Computed values

When Sc4Ag2TlAl (space group #166) is calculated with PBEsol, the formation energy is -0.37 eV/atom.
We ran GLLB-SC on alpha-CF4 (external pressure of 6 GPa) (remark: doubtful) and found that its hole mass (harmonic mean over directions) is 5.528 m_e.
We ran HSE06 on GaB2NSb2 (space group P3m1) and found that its lowest optical phonon at the zone centre (negative if imaginary) is 74.92 cm⁻¹.
We ran optB88-vdW on UPtAs2 (space group #129) and found that its net magnetic moment is 0.27 μB/atom.
We ran PET-OMat-S (machine-learned potential) on PdPtCu4Zn6 (space group #139) and found that its elastic constant C11 is 198.8 GPa, its elastic constant C12 is 49.50 GPa, its elastic constant C13 is 120.5 GPa, its elastic constant C33 is 130.9 GPa and its elastic constant C44 is 76.48 GPa.
When SrCaAu2Al2 (space group #164) is calculated with PET-OMat-S (machine-learned potential) (remark: without LO-TO splitting), the highest zone-center phonon frequency is 255 cm-1.
We ran r2SCAN50 on Na2BaMnP2O8 (space group #164) and found that its largest spin moment on one atom is 4.677 μB.
When CdScPS (space group #160) (using the CdInPS cell parameters) is calculated with PET-OMAD-S (machine-learned potential), the elastic constant C44 is 8.36 GPa, the Poisson's ratio (Hill average) is 0.419, the longitudinal speed of sound in a polycrystal is 4.625 km/s, the transverse speed of sound in a polycrystal is 1.724 km/s and the elastic Debye temperature is 198.9 K.
We ran PBEsol on RbNbCl6 (space group #12) (remark: doubtful: it relaxed to a cell whose proportions differ from the given one's by over 8%) and found that its mean electron effective mass is 1.60 m_e.
We ran HSE06 on Ru3GaGe2 (space group #191) (P6/mmm chemical order, 60% hetero-pairs) and found that its calculated band gap is 0.00 eV.
When TaNb3As2P2 (space group #5) (biaxially strained by +3% in the (001) plane) is calculated with r²SCAN, the calculated band gap is 0.00 eV.
When Ti3Ni3GeSi2 (space group Imm2) is calculated with SevenNet-0 (machine-learned potential), the lowest optical phonon at the zone centre (negative if imaginary) is 107.4 cm⁻¹.
When AgAuSiSSe2 (space group P21) is calculated with HSE06 (remark: doubtful: the cells may differ in a second way, such as a distortion that only some of them made, so their differences needn't come from the stated change), the volume is 28.4 Å³/atom.
When In5AlP3Sb3 (space group Amm2) (+2.4% uniaxial strain along [010]) is calculated with LDA, the density of states within about 0.4 eV of the Fermi level is 0.392 states/eV per atom.
We ran LAK on NbRuCoGa (space group #216) and found that its density of states within about 0.2 eV of the Fermi level is 0.398 states/eV per atom, its mean Fermi velocity is 3.538 10⁵ m/s, its spin polarisation near the Fermi level is 90.77 % and its largest spin moment on one atom is 1.437 μB.
We ran HSE06 on KLiAuAs (space group #160) (using the KLiTlAs cell parameters) and found that its density of states within about 0.2 eV of the Fermi level is 0.143 states/eV per atom.
We ran rVV10 on PdS2Br6 (space group #2) and found that its calculated band gap is 0.96 eV.
We ran vdW-DF3-opt1 on Ca3Cu7MgZn (space group #166) (R-3m chemical order, 100% hetero-pairs) (remark: doubtful: it includes the strain energy of another functional's geometry) and found that its energy relative to the R3m order is 0.505 meV/atom.
We ran LDA on BaAu3Cu2 (space group P6/mmm) and found that its density of states within about 0.2 eV of the Fermi level is 0.457 states/eV per atom.
We ran r²SCAN on MoRu3Ni2 (space group Amm2) and found that its lattice constant a is 4.243 Å, its lattice constant b is 2.679 Å, its lattice constant c is 13.67 Å, its density is 11.04 g/cm³, its mean distance to the nearest neighbour is 2.588 Å and its shortest distance from Mo to its first shell of neighbours is 2.562 Å.
We ran PBEsol on Mg2Sn5S5Se2 (space group #160) (-2.4% biaxial strain in (10-10), no Poisson relaxation) and found that its density of states within about 0.4 eV of the Fermi level is 0.086 states/eV per atom, its energy relative to the unstrained cell is 12.65 meV/atom and its mean in-plane stress, positive in tension is -3.899 GPa.
When CdHgZn2Te4 (space group #6) (biaxially strained by +2.4% in the (001) plane) is calculated with r²SCAN, the volume is 32.8 Å³/atom.
When Hf5ScRh4 (space group P4/mmm) is calculated with r2SCAN-L (remark: doubtful: it includes the strain energy of another functional's geometry), the formation energy is -0.64 eV/atom.
We ran HSE06 on In2Te (space group #63) (external pressure of 1 GPa) and found that its calculated band gap is 0.00 eV.
When SrMnAgP (space group #129) is calculated with PBEsol+DMFT, the calculated band gap is 0.00 eV.
We ran HSE06 on Li2MgI4 (space group #65) and found that its calculated band gap is 4.41 eV.
We ran LDA on Cr4Mn3Ru (space group #47) and found that its calculated band gap is 0.00 eV.
When Sc4FePd (space group #123) is calculated with PET-OMat-S (machine-learned potential), the shear modulus (Hill average) is 30.50 GPa, the Young's modulus (Hill average) is 79.52 GPa, the elastic constant C11 is 125.9 GPa, the elastic constant C12 is 38.95 GPa, the elastic constant C13 is 51.78 GPa and the elastic constant C33 is 79.49 GPa.
We ran HSE06 on Na2AlBO4 (space group #82) and found that its calculated smallest direct gap is 6.739 eV.
We ran PBEsol+D3(BJ) on TeAsI (space group #156) and found that its bulk modulus is 38 GPa.
When HfZrNbSb (space group #139) (using the ZrTiNbSb cell parameters) is calculated with r²SCAN, the mean distance to the nearest neighbour is 2.955 Å and the mean distance from the Hf site to its 10 nearest neighbours is 2.982 Å.
When Ba4CuO5 (space group #87) (using the Ca4CuO5 cell parameters) is calculated with BEEF-vdW, the net magnetic moment is 0.10 μB/atom.